Relaxed structures from a DFT study of the ligand transfer F* + AlH(CH3)2 → H* + AlF(CH3)2, which hands H to a top In atom (originally bonded to 6 F) on InF3(01-12)

They can include metastable forms and reference structures, such as a clean host or a free molecule. Learned potentials proposed many of the starting structures, and made any amorphous part.

A slab (AlC2F72H7In24), relaxed in r2SCAN+rVV10 with the first 24 atoms held:
106
Lattice="11.4597 0 0 5.7299 10.2496 0 0 0 27.5" pbc="T T F"
F 4.925 1.24 6.003
F 10.655 1.24 6.003
F 7.801 6.435 6
F 13.531 6.436 6
F 10.554 8.828 6.565
F 16.284 8.828 6.565
F 7.689 9.105 6.56
F 13.419 9.105 6.56
F 5.389 3.709 6.727
F 11.118 3.709 6.727
F 2.524 3.971 6.723
F 8.254 3.971 6.723
In 0.406 0.037 7.272
In 6.136 0.037 7.272
F 1.966 1.437 7.312
F 7.696 1.437 7.312
In 3.796 2.465 7.317
In 9.526 2.465 7.317
In 6.662 5.218 7.319
In 12.392 5.218 7.319
F 4.825 6.239 7.313
F 10.555 6.239 7.314
In 9 7.645 7.278
In 14.73 7.645 7.277
F 4.737 1 8.483
F 10.436 0.969 8.472
F 7.572 6.706 8.468
F 13.29 6.713 8.466
F 9.621 8.368 9.127
F 15.362 8.379 9.119
F 6.765 9.568 9.118
F 12.518 9.592 9.117
F 3.692 3.329 9.206
F 9.479 3.311 9.226
F 6.626 4.298 9.184
F 12.339 4.287 9.179
F 11.538 6.73 10.492
F 5.838 6.761 10.498
F 3 0.879 10.576
F 8.799 5.883 10.635
F 14.539 5.905 10.592
F 8.755 0.873 10.696
F 5.944 1.763 10.722
F 11.675 1.75 10.691
In 4.072 2.562 11.119
In 6.933 5.102 11.094
In 12.69 5.112 11.061
In 9.779 7.641 11.092
In 15.525 7.656 11.078
In 6.944 10.234 11.09
In 12.666 10.236 11.096
In 9.839 2.578 11.163
F 13.649 8.445 11.446
F 7.928 8.461 11.496
F 10.865 9.338 11.544
F 5.075 4.31 11.551
F 16.613 9.342 11.596
F 2.299 3.462 11.726
F 8.047 3.455 11.68
F 10.913 4.258 11.704
F 13.008 5.959 12.948
F 1.459 0.683 13.034
F 7.207 5.963 12.985
F 4.439 6.914 12.993
F 10.141 6.884 13.004
F 7.02 0.577 13.092
F 4.231 1.803 13.064
F 10.08 1.865 13.132
F 6.298 3.509 13.686
F 9.22 9.236 13.743
F 14.833 9.249 13.685
F 12.1 3.52 14.2
F 8.97 4.041 14.62
F 3.521 4.152 14.666
F 6.32 8.767 14.743
In 7.166 5.028 14.84
In 13.149 5.156 14.836
In 4.455 7.876 14.839
In 2.064 0 14.897
In 4.885 2.578 14.886
In 10.055 7.693 14.914
In 13.389 10.108 14.935
F 11.935 8.623 14.996
In 10.439 2.565 15.051
F 11.315 6.08 15.395
F 14.265 6.743 15.436
F 5.625 6.3 15.491
F 8.464 6.495 15.535
F 6.021 0.991 15.603
F 11.871 1.057 15.599
F 8.747 1.465 15.585
F 3.236 1.551 15.638
F 6.095 3.766 16.168
F 8.971 9.014 16.19
F 14.827 9.117 16.177
H 10.623 3.268 16.696
F 13.002 4.391 16.804
H 9.84 5.784 17.803
Al 11.686 4.009 17.922
H 11.358 6.505 18.326
C 10.72 5.622 18.432
H 1.229 1.723 18.461
C 12.245 2.532 19.047
H 10.376 5.593 19.469
H 11.413 2.108 19.615
H 12.996 2.854 19.775

A slab (AlC2F72H7In24), relaxed in r2SCAN+rVV10 with the first 24 atoms held:
106
Lattice="11.4597 0 0 5.7299 10.2496 0 0 0 27.5" pbc="T T F"
F 4.925 1.24 6.003
F 10.655 1.24 6.003
F 7.801 6.435 6
F 13.531 6.436 6
F 10.554 8.828 6.565
F 16.284 8.828 6.565
F 7.689 9.105 6.56
F 13.419 9.105 6.56
F 5.389 3.709 6.727
F 11.118 3.709 6.727
F 2.524 3.971 6.723
F 8.254 3.971 6.723
In 0.406 0.037 7.272
In 6.136 0.037 7.272
F 1.966 1.437 7.312
F 7.696 1.437 7.312
In 3.796 2.465 7.317
In 9.526 2.465 7.317
In 6.662 5.218 7.319
In 12.392 5.218 7.319
F 4.825 6.239 7.313
F 10.555 6.239 7.314
In 9 7.645 7.278
In 14.73 7.645 7.277
F 4.717 0.985 8.477
F 10.474 1.009 8.489
F 7.552 6.731 8.459
F 13.283 6.723 8.459
F 9.619 8.391 9.121
F 15.364 8.367 9.124
F 6.77 9.597 9.144
F 12.477 9.572 9.125
F 3.721 3.339 9.199
F 9.438 3.336 9.197
F 6.605 4.325 9.195
F 12.362 4.29 9.18
F 11.574 6.747 10.495
F 5.852 6.786 10.549
F 2.999 0.872 10.603
F 8.733 0.854 10.612
F 8.764 5.924 10.613
F 14.52 5.901 10.598
F 5.96 1.755 10.672
F 11.68 1.742 10.774
In 4.098 2.554 11.1
In 9.809 2.556 11.101
In 6.926 5.109 11.116
In 12.678 5.09 11.09
In 9.805 7.642 11.06
In 15.51 7.648 11.092
In 6.952 10.22 11.142
In 12.656 10.229 11.103
F 13.634 8.441 11.449
F 10.814 4.306 11.541
F 5.091 4.292 11.599
F 8.007 8.502 11.608
F 10.861 9.336 11.62
F 16.607 9.334 11.588
F 2.326 3.444 11.694
F 8.035 3.455 11.663
F 4.328 1.786 13.027
F 7.233 5.905 13.03
F 12.993 5.865 13.007
F 4.369 6.803 12.979
F 10.159 6.852 12.961
F 1.489 0.611 13.123
F 7.097 0.666 13.064
F 9.903 1.873 13.077
F 11.998 3.458 13.699
F 14.846 9.184 13.661
F 6.381 3.479 13.763
F 9.21 9.198 14.2
F 6.09 8.713 14.598
F 3.455 3.981 14.746
F 12.098 8.593 14.69
In 13.043 4.863 14.837
In 15.762 7.705 14.845
In 4.922 2.49 14.889
In 10.518 2.627 14.919
In 7.184 5.042 14.917
In 10.269 7.583 14.878
In 13.474 10.156 14.889
F 9.07 4.119 14.967
In 7.562 10.178 15.05
F 8.45 6.641 15.447
F 11.399 5.999 15.453
F 14.216 6.441 15.491
F 6.095 0.941 15.636
F 11.599 1.022 15.588
F 3.263 1.436 15.581
F 8.876 1.5 15.59
F 5.609 6.258 15.556
F 11.944 3.624 16.176
F 6.083 3.732 16.196
F 14.708 8.986 16.164
H 7.752 9.475 16.695
F 10.148 8.388 16.828
H 7.436 6.861 18.008
Al 8.906 8.96 17.952
H 4.288 1.002 18.098
C 3.807 0.33 18.812
C 7.96 7.463 18.753
H 2.991 0.884 19.283
H 8.649 6.798 19.282
H 7.216 7.797 19.482
H 4.537 0.112 19.597

A slab (F71HIn24), relaxed in r2SCAN+rVV10 with the first 24 atoms held:
96
Lattice="11.4597 0 0 5.7299 10.2496 0 0 0 27.5" pbc="T T F"
F 4.925 1.24 6.003
F 10.655 1.24 6.003
F 7.801 6.435 6
F 13.531 6.436 6
F 10.554 8.828 6.565
F 16.284 8.828 6.565
F 7.689 9.105 6.56
F 13.419 9.105 6.56
F 5.389 3.709 6.727
F 11.118 3.709 6.727
F 2.524 3.971 6.723
F 8.254 3.971 6.723
In 0.406 0.037 7.272
In 6.136 0.037 7.272
F 1.966 1.437 7.312
F 7.696 1.437 7.312
In 3.796 2.465 7.317
In 9.526 2.465 7.317
In 6.662 5.218 7.319
In 12.392 5.218 7.319
F 4.825 6.239 7.313
F 10.555 6.239 7.314
In 9 7.645 7.278
In 14.73 7.645 7.277
F 4.732 0.997 8.483
F 10.457 0.992 8.482
F 7.563 6.714 8.465
F 13.292 6.716 8.464
F 9.631 8.367 9.125
F 15.356 8.37 9.127
F 6.767 9.577 9.119
F 12.498 9.582 9.125
F 3.713 3.337 9.201
F 9.434 3.326 9.206
F 6.616 4.303 9.188
F 12.348 4.308 9.189
F 5.833 6.753 10.514
F 11.565 6.763 10.517
F 3.003 0.868 10.601
F 8.734 0.863 10.629
F 8.779 5.901 10.631
F 14.514 5.91 10.633
F 5.948 1.754 10.724
F 11.673 1.758 10.717
In 4.082 2.562 11.107
In 9.81 2.562 11.118
In 6.931 5.097 11.101
In 12.662 5.106 11.102
In 9.784 7.644 11.09
In 15.521 7.65 11.091
In 6.937 10.232 11.095
In 12.664 10.227 11.107
F 7.916 8.447 11.463
F 13.661 8.457 11.501
F 5.084 4.3 11.585
F 10.812 4.306 11.571
F 10.863 9.341 11.582
F 16.597 9.351 11.573
F 8.027 3.441 11.697
F 2.305 3.451 11.685
F 7.234 5.854 13.032
F 12.986 5.907 13.011
F 4.482 6.909 13.004
F 10.171 6.854 12.992
F 1.385 0.647 13.066
F 7.103 0.619 13.09
F 4.212 1.817 13.06
F 9.974 1.853 13.085
F 12.019 3.526 13.745
F 9.121 9.173 13.691
F 14.916 9.243 13.725
F 6.231 3.447 13.783
In 2.096 0.016 14.918
In 10.599 2.576 14.935
F 8.996 3.932 14.931
In 7.166 4.952 14.904
In 12.935 5.017 14.891
In 10.063 7.725 14.873
In 4.415 7.789 14.885
F 11.894 8.775 14.859
F 6.239 8.853 14.924
In 13.477 10.151 14.933
In 4.81 2.472 14.963
F 3.223 3.865 15.005
F 14.274 6.499 15.408
H 3.401 1.301 15.505
F 5.652 6.274 15.518
F 11.363 6.264 15.509
F 8.471 6.479 15.458
F 9.089 1.34 15.646
F 6.214 1.083 15.686
F 11.993 1.187 15.651
F 5.987 3.756 16.218
F 11.772 3.81 16.211
F 14.688 8.949 16.203
F 9.021 9.009 16.193
